Computed values

r2SCAN gives hexagonal La3MnAlS7 (space group P63) a 298 K rms displacement ⟨u_c²⟩^(1/2) of lanthanum atoms of 0.102 Å, a u_rms,⊥c(La, 298 K) of 0.088 Å, a 298 K rms displacement ⟨u_c²⟩^(1/2) of manganese atoms of 0.098 Å, a u_rms,⊥c(Mn, 298 K) of 0.103 Å, a 298 K rms displacement ⟨u_c²⟩^(1/2) of aluminum atoms of 0.081 Å and a u_rms,⊥c(Al, 298 K) of 0.095 Å.
r2SCAN+rVV10 predicts that triclinic YPSe3S (space group P-1) has a square root of the a-axis mean-square displacement of Se at 298 K of 0.134 Å, a root-mean-square displacement of selenium atoms along b at 298 K of 0.151 Å, a 298 K rms displacement ⟨u_c²⟩^(1/2) of selenium atoms of 0.134 Å, a square root of the a-axis mean-square displacement of S at 298 K of 0.132 Å, a root-mean-square displacement of sulfur atoms along b at 298 K of 0.117 Å and a 298 K rms displacement ⟨u_c²⟩^(1/2) of sulfur atoms of 0.167 Å.
r2SCAN gives rhombohedral NaInSe2 (space group R-3m) a 298 K rms displacement ⟨u_c²⟩^(1/2) of sodium atoms of 0.136 Å, a u_rms,⊥c(Na, 298 K) of 0.148 Å, a 298 K rms displacement ⟨u_c²⟩^(1/2) of indium atoms of 0.120 Å, a u_rms,⊥c(In, 298 K) of 0.096 Å, a 298 K rms displacement ⟨u_c²⟩^(1/2) of selenium atoms of 0.103 Å and a u_rms,⊥c(Se, 298 K) of 0.100 Å.
r2SCAN predicts that orthorhombic ordered Cd0.75Zn0.25O (space group Pmn21) has a square root of the a-axis mean-square displacement of Cd at 298 K of 0.109 Å, a root-mean-square displacement of cadmium atoms along b at 298 K of 0.111 Å, a 298 K rms displacement ⟨u_c²⟩^(1/2) of cadmium atoms of 0.112 Å, a square root of the a-axis mean-square displacement of Zn at 298 K of 0.099 Å, a root-mean-square displacement of zinc atoms along b at 298 K of 0.101 Å and a 298 K rms displacement ⟨u_c²⟩^(1/2) of zinc atoms of 0.097 Å.